Simulation summary

TS of the oxidative addition IrH(CO)3(g) + H2O(g) → IrH2(OH)(CO)3(g), singlet path by ωB97X-D3(BJ) => interatomic distance R(O-H) of the cleaving bond 1.38 Å, Mayer bond order for the O-H bond being cleaved 0.37, d(Ir–O) of the forming bond 2.16 Å, Ir–O Mayer bond order (forming bond) 0.47, d(Ir–H) of the forming bond 1.67 Å, Ir–H Mayer bond order (forming bond) 0.54
solid GeI4, molecular crystal, space group Pa-3, 8 formula units per primitive cell, hypothetical packing copied from the Si analogue by r2SCAN-D4//rev-vdW-DF2 (remark: the same calculation in rev-vdW-DF2 missed its lab check on differences between like compounds; melting and decomposition are ignored; the crystal's vibrations may need more k-points) => log10 of the 25 °C saturation vapor pressure in Pa 2.4, log10 of the 75 °C saturation vapor pressure in Pa 3.9, log10 of the 125 °C saturation vapor pressure in Pa 5.1, log10 of the 175 °C saturation vapor pressure in Pa 6.0, sublimation temperature T_sub at a vapour pressure of 1 mmHg 292 K
single gold adatom at an A-type step, with its square microfacet, on Cu(111) by transition-state theory on PBEsol with r2SCAN+rVV10's prefactor (remark: the same calculation in r2SCAN+rVV10 missed its lab check on barriers; only a scale, as the barrier is under 3 kT) => Γ_hop per path on the terrace at 25 °C 8.7e+10 s⁻¹, Γ_hop per path on the terrace at 100 °C 1.5e+11 s⁻¹, Γ_hop per path on the terrace at 250 °C 2.6e+11 s⁻¹, Γ_hop per path on the terrace at 400 °C 3.7e+11 s⁻¹
O interstitial near the amorphous Al2O3/amorphous InGaZn4O7 interface, 1.4 Å into the amorphous Al2O3 from interface 2, bonded to 2 Al + 1 In at charge +1, bonded to 2 Al + 1 In at charge -2 by HSE06 (remark: one site in one model; the glass itself may hold the carrier; the defect moves or rebonds away from this site; this method missed its lab check; includes rebonding) => vertical CTL (+1 → 0) referenced to the VBM of a-InGaZn4O7 2.71 eV, E(q = 0, geometry of q = +1) − E(q = 0, relaxed geometry) 1.86 eV, 1D configuration coordinate offset ΔQ, charge states +1/0 5.1 amu^½ Å
HCl(ads) → Cl(ads) + H(ads) on Rh(111) with 4.0 Cl atoms per nm² preadsorbed, 1.01 nm² cell by optB88-vdW//rev-vdW-DF2 (remark: not checked against measurements; an adsorbed state may be short-lived) => ΔE of reaction with adsorbates at infinite separation -0.93 eV
adlayer of PF3 on Si-terminated IrSi(011) (axes b < a < c), 1.57 nm² cell by RPBE//rev-vdW-DF2 (remark: not checked against measurements) => mean adsorption energy per adsorbate at 4.4 per nm² (negative values mean binding) -0.45 eV, mean adsorption energy per adsorbate at 5.1 per nm² (negative values mean binding) -0.35 eV
α-GaN, P_{N}-P_{N} pair, in its lowest form at each charge by r²SCAN (remark: not checked against measurements) => minimum principal component of the elastic dipole tensor for q = 0 (positive = expansive) 33.6 eV, median of the three elastic dipole tensor eigenvalues for the defect with charge 0 (positive when the crystal tends to expand) 34.6 eV, elastic dipole tensor, max. principal value (q = 0, > 0 for expansion) 37.2 eV
HfBr4 [C2/c, No. 15] by r2SCAN+rVV10//rev-vdW-DF2 (remark: not checked against measurements; has imaginary modes) => ΔH_f(298 K) from Hf(s) and Br2(g, 1 bar), harmonic approximation -1.802 eV/atom
amorphous In-Ga oxide (In:Ga = 2:1), In atom (neighbours O at 2.02, 2.07, 2.09, 2.13 and 2.21 Å; nearest metal In at 3.08 Å; 5.3 Å from the defect) at an O vacancy (charge +1; the missing O was bonded to 2 In and 2 Ga; nearest metals Ga at 1.8 Å, Ga at 1.9 Å, In at 2.6 Å, In at 2.9 Å and Ga at 3.4 Å) by r²SCAN (remark: not checked against measurements; a learned potential made the glass; this method's Ga and In couplings were 30 to 70% too small in two measured radicals; the isotropic part lacks core polarization; this form is never the stable one in HSE06) => ¹¹⁵In isotropic hyperfine coupling constant 60.6 MHz, smallest-magnitude principal value of the ¹¹⁵In hyperfine tensor 57.0 MHz, ¹¹⁵In A-tensor principal value (middle by absolute value) 57.4 MHz, largest-magnitude principal value of the ¹¹⁵In hyperfine tensor 67.4 MHz
ZrSi [Cmcm], antisite disorder, long-range order parameter 0.75, where 1 is ordered and 0 random by GGA-PBEsol (remark: the lattice partly rebuilt itself on relaxing; a cell changed shape, which a film might not allow) => Fermi-level DOS per atom 0.51 states/(eV atom), E − E_perfect per atom 0.352 eV/atom
polar orthorhombic (Pca21) ZrO2, (111) film at -3% biaxial strain, uniform polarization reversal with the polar and spacer layers swapping roles by GGA-PBEsol (remark: not checked against measurements) => polarisation switching barrier 20.9 meV per formula unit, spontaneous polarisation along c, taken as half the switched charge 60.5 μC cm⁻²
amorphous Ta3N5, reaction Ta-N + H2O → Ta-OH + H-N of one molecule with one Ta-N bond, at one 2.09 Å bond picked as typical, with the attacked Ta bonded to 5 N, and the leaving N to 4 Ta at angles of 97°, 99° and 148° to the bond, before the molecule comes by r2SCAN+rVV10 (remark: a learned potential made the glass) => partial charge of the attacked tantalum from Bader analysis 2.53 e, Bader charge q(N) of the leaving atom -1.60 e